r2SCAN, for one domain at 0 K run on orthorhombic ordered Sc0.5Ga0.5N in Pmc2_1 finished: size of the longitudinal piezoelectric coefficient d along c = 29.9 pC/N
HSE06+D3 run on rhombohedral (S6)(As4O6) in R-3m finished: computed least direct gap = 3.25 eV, density = 3.21 g/cm³, energy above competing phases = 40 meV/atom
r2SCAN+rVV10 run on LuHf3NiRh3Bi4 in R3m finished: magnetic moment = 0.00 μB/atom
DFT (r2SCAN) run on low-temperature 2H-BaMnO3, temperature: 300 finished: share of the heat-carrying phonons' scattering that is by four-phonon collisions at 300 K by the Boltzmann equation in r2SCAN = 13.9 %, free path beyond which half of the heat is carried at 300 K by the Boltzmann equation in r2SCAN = 24.7 nm
hybrid DFT (HSE06) run on Gd2Si2O7 in P-1 finished: computed band gap = 6.41 eV
r2SCAN, intrinsic part, bands filled at 300 K run on trigonal Ta9WGa6C2 in P312 finished: spin Hall conductivity in r2SCAN = -1402 ħ/e S/cm
r2SCAN+rVV10 run on monoclinic RbTiO(NO3)3 in P2_1/c finished: shear modulus = 10 GPa, Young's modulus = 26 GPa
HSE06, on the structure from r2SCAN+U, of the electrons alone, at long wavelengths run on orthorhombic VSbO3 in Pnma finished: refractive index = 2.521, birefringence = 0.066
r2SCAN+rVV10 run on cubic Li2CdSi in F-43m, (110) face finished: surface energy = 0.86 J/m2
DFT (r2SCAN) run on hexagonal Cs3Bi2V3O12 in P6_3 finished: bulk modulus = 22 GPa
r2SCAN, with independent particles run on hexagonal Ti3W2ReSi12 in P6_422 finished: film's extinction coefficient k at 365 nm = 2.46, film's refractive index n at 365 nm = 4.01
r2SCAN+rVV10 run on InSn2Bi in Pmmn finished: volume = 28.1 Å³/atom
hybrid DFT (HSE06) run on orthorhombic ordered AlAs0.25P0.75 in Amm2 finished: computed least direct gap = 2.11 eV
hybrid DFT (HSE06) run on SnWMo2O8 in C2/m finished: lattice thermal conductivity along a at 300 K by the Boltzmann equation in HSE06 = 26.99 W/(m K), lattice thermal conductivity along b at 300 K by the Boltzmann equation in HSE06 = 27.19 W/(m K), lattice thermal conductivity along c at 300 K by the Boltzmann equation in HSE06 = 15.93 W/(m K), free path beyond which half of the heat is carried at 300 K by the Boltzmann equation in HSE06 = 133.6 nm, mean lattice thermal conductivity with one isotope of each element at 300 K by the Boltzmann equation in HSE06 = 24.06 W/(m K), share of the heat-carrying phonons' scattering that is by four-phonon collisions at 300 K by the Boltzmann equation in HSE06 = 1.5 %
r2SCAN+rVV10 run on HgTaHS2 in P-6m2 finished: volume = 17.8 Å³/atom
DFT (r2SCAN) run on tetragonal LiCaSbSiO6 in P4_2/n, (210) face (remark: may be polar) finished: surface energy = 1.53 J/m2
DFT (r2SCAN) run on Al8Si in I4/mmm finished: magnetic moment = 0.00 μB/atom
DFT (PBEsol) run on orthorhombic Fe2CoNi3 in Cmmm finished: phonon-limited resistivity at 300 K along the best direction = 2.05 μΩ cm, mean spin polarisation of a current that phonons alone scatter = 93 %, size of the mean spin polarisation of a current that phonons alone scatter = 93 %, largest spin polarisation along any direction of a current that phonons alone scatter = 94 %
DD-r2SCANH with spin-orbit coupling run on PbP2S6 in Fdd2 finished: computed band gap = 2.82 eV
DFT (r2SCAN) run on orthorhombic MgTiRuS4 in Imma finished: largest atomic moment = 0.28 μB, magnetisation = 0.00 T, size of the spin polarisation at Fermi level = 74 %
Boltzmann equation in r2SCAN run on tetragonal CuZn2AlS4 in I-4, temperature: 300 finished: mean lattice thermal conductivity in r2SCAN at 300 K = 12.1 W/(m K), lattice thermal conductivity in its worst direction at 300 K by the Boltzmann equation in r2SCAN = 11.95 W/(m K), ratio of the best direction's lattice thermal conductivity to the worst's at 300 K by the Boltzmann equation in r2SCAN = 1.03, mean width of the phonons, as a share of their frequency, at 300 K by the Boltzmann equation in r2SCAN = 2.09 %, share of the lattice thermal conductivity that is tunnelling between modes at 300 K by the Boltzmann equation in r2SCAN = 1.00 %
Boltzmann equation in r2SCAN+rVV10 run on tetragonal Be3SiSb2Te2 in P-4m2, temperature: 300 finished: mean lattice thermal conductivity in r2SCAN with dispersion forces at 300 K = 58.5 W/(m K), lattice thermal conductivity in its worst direction at 300 K by the Boltzmann equation in r2SCAN = 45.17 W/(m K), ratio of the best direction's lattice thermal conductivity to the worst's at 300 K by the Boltzmann equation in r2SCAN = 1.44, mean width of the phonons, as a share of their frequency, at 300 K by the Boltzmann equation in r2SCAN = 0.22 %, share of the lattice thermal conductivity that is tunnelling between modes at 300 K by the Boltzmann equation in r2SCAN = 0.07 %
hybrid DFT (HSE06) run on rhombohedral PbHfO3 in R-3 finished: magnetic moment = 0.00 μB/atom
r2SCAN+rVV10 run on NaBeP in P63/mmc finished: magnetic moment = 0.00 μB/atom